Computed values

Bi₂ErTl₃S₆ (C2/m) | DFT-HSE06 (remark: 4f levels left out) | computed band gap with SOC: 1.15 eV | computed minimum direct band gap with spin-orbit coupling: 1.56 eV